Task: estimate the BEEF-vdW on rev-vdW-DF2 geometries result for an ordered monolayer of the thiol C11H24S (R-SH → RS* + H*, R = undecyl, H* on a surface anion) on clean (0001) facet of α-phase Al2O3 (3.41 molecules/nm², 2 per cell) (remark: not checked against measurements).
Answer: SAM formation energy per molecule vs the unfunctionalized surface and gas-phase precursor (negative if exothermic) -1.94 eV

Task: estimate the transition-state theory on HSE06-D3(BJ)//r2SCAN+rVV10 result for the reaction O-SiH3* + H2O → O-SiH2(OH)* + H2 (co-reactant's ligand exchange; following O-H* + SiH3(NiPr2) → O-SiH3* + HNiPr2; the grafted Si is bonded to one O of the surface) on α-cristobalite SiO2(101) surface with a single-silanol density of 4.9 nm⁻² (cell cross-section 1.63 nm² parallel to the surface) (remark: r2SCAN+rVV10 missed its lab check on barriers).
Answer: log k (base 10, s⁻¹) referenced to the adsorbed state, T = 300 °C 0.0 and log k (base 10, s⁻¹) referenced to the adsorbed state, T = 400 °C 1.5

Q: What does optB88-vdW//rev-vdW-DF2 give for the detachment of one carbon atom from a C4* star to form CCC* and C* on Mo(321) (star-C4: three bare carbon atoms around a fourth) (remark: the same calculation in rev-vdW-DF2 missed its lab check)?
A: The transition-state energy relative to the adsorbed reactant is 0.29 eV.

Task: estimate the rev-vdW-DF2 result for the reaction CHNH2* → CNH2* + H* on Ru(0001).
Answer: C-H separation at the saddle point for the dissociating bond 1.44 angstrom, ν_imag of the transition state (magnitude, slab frozen) 675 cm⁻¹, total net Bader charge of the adsorbed species in the TS geometry -0.33 e and zero-point energy contribution to the forward activation barrier -0.13 eV

Q: What does r2SCAN (VASP) give for He_i at the (111) ESF in GaAs (F-43m) (charge state 0, relative to its most stable bulk site) (remark: not checked against measurements)?
A: The site energy at 0.4 Å from the fault center toward the anion face, next to 4 Ga is 0.007 eV, the site energy at 0.4 Å from the fault center toward the cation face, next to 4 As is 0.188 eV, the relative defect energy ΔE at a site with 3 gallium and 3 arsenic neighbours, 3.2 Å from the fault mid-plane on the cation-face side is -0.190 eV, the site energy at 9.4 Å from the fault center toward the anion face, next to 4 As is 0.182 eV and the site energy at 10.2 Å from the fault center toward the anion face, next to 4 Ga is 0.000 eV.

Q: What does scalar-relativistic PBE0 give for an isolated Sr⁰–Ag⁰ atom pair (lowest-lying state found, measured from the free-atom dissociation limit) (remark: not checked against measurements)?
A: The V(r = 0.7 Å) is 891.1 eV, the V(r = 0.8 Å) is 540.0 eV, the V(r = 0.9 Å) is 326.3 eV, the V(r = 1 Å) is 201.3 eV, the V(r = 1.1 Å) is 127.6 eV and the V(r = 1.2 Å) is 82.61 eV.

Q: What does r2SCAN+rVV10 give for F adatom on freestanding monolayer WS2 (surface concentration 0.72E14 cm-2) (remark: not checked against measurements)?
A: The ΔE_ads (negative means binding) is -1.32 eV and the ΔE_ads relative to ½ F2(g) is -0.45 eV.

Task: estimate the HISS result for Rh at the Hf position in monoclinic HfO2 (spin magnetic moments of 0 and 1 μB in charge states -1 and -2, respectively) (remark: the host also self-traps holes; such values missed their lab check).
Answer: Eem for hole capture at q = -2 (vertical, if radiative) 3.11 eV and Franck-Condon photoionization energy for hole release from charge -1 6.11 eV

Q: What does r2SCAN+rVV10 give for tetrakis(dimethylamido)hafnium adsorbed on a full inhibitor layer of bis(dimethylamino)dimethylsilane (bound by SiMe2(NMe2)2 → SiC6H17N2* + ½ H2; 1.2 per nm²) on bare platinum(111) (cell footprint 1.67 nm²)?
A: The shortest distance from the molecule's Hf to the surface's Pt is 2.89 angstrom, the shortest distance from the molecule's N to the surface's Pt is 2.08 angstrom, the z-position of the precursor Hf relative to the top heavy atom of the undisturbed layer is -1.9 angstrom and the total Bader charge of the adsorbed molecule is 0.29 e.

Task: estimate the PBEsol ΔSCF on r2SCAN geometries result for a Ti atom (bonded to 3 N at 2.08 to 2.12 Å, 1 H at 2.14 Å and 3 O at 2.20 to 2.44 Å; bonded to the added H; in the electrode's outer plane that the polarization points away from) at interstitial H (2.2 Å into the orthorhombic Hf0.5Zr0.5O2 from the electrode's outer plane that the polarization points away from) in a stack of TiN(111)/Hf0.5Zr0.5O2 (orthorhombic)/TiN(111) + 5.6 O/nm² (remark: atoms' shifts narrowly missed their lab check; one small model of the interface; the oxide has a head-to-head domain wall).
Answer: EB(Ti 2p3/2) relative to EF, calibrated to one measured peak 455.63 eV, Ti 2p core-level shift relative to the mean binding energy inside the defect-free electrode 0.03 eV, Ti 2p binding energy shift due to initial-state effects, relative to the line averaged over the electrode interior before the defect is introduced 0.29 eV and final-state shift ΔE_final(Ti 2p) from the defect-free electrode-interior average -0.26 eV

Task: estimate the harmonic transition-state theory on RPBE//rev-vdW-DF2 result for the reaction HfNI* → HfN* + I* on Hf/N-terminated HfN(100) (remark: the program warned about an electronic state; the saddle has no imaginary mode on a rigid slab; the saddle is mainly another motion than the bond's breaking).
Answer: log10 of the forward rate constant in s⁻¹ at 200 °C 7.3, log10 of the forward rate constant in s⁻¹ at 300 °C 8.2, log10 of the forward rate constant in s⁻¹ at 400 °C 8.8 and log10 of the reverse rate constant in s⁻¹ at 300 °C, per site at unit coverages 9.9

Q: What does transition-state theory on r2SCAN+rVV10 (no better than guessing on published processes) give for the initial uptake of MoO2Br2 after the inhibitor acetylacetone (enol) (100 Pa; a layer with a one-molecule gap in each cell wherever it stays) on bare Mo(110) versus amorphous SiO2 with 4.1 OH per nm² (precursor at 10 Pa) (remark: this method missed its lab check on sticking probabilities; first steps on ideal surfaces, not a film's selectivity; one patch of a glass that a learned potential made; the limits are for a further step that takes 1 s or no time; the slab has a lower form; this approach missed its lab check on selectivity; uptake on Mo(110) may be too high)?
A: The lower limit of log10 of the uptake-rate ratio Mo(110)/SiO2 at 250 °C is 2.2, the lower limit of log10 of the uptake-rate ratio Mo(110)/SiO2 at 400 °C is 2.8, the lower limit of log10 of the uptake-rate ratio Mo(110)/SiO2 at 550 °C is 3.2, the upper limit of the log10 uptake-rate ratio Mo(110)/SiO2 at 250 °C is 4.6, the upper limit of the log10 uptake-rate ratio Mo(110)/SiO2 at 400 °C is 4.7 and the upper limit of the log10 uptake-rate ratio Mo(110)/SiO2 at 550 °C is 4.7.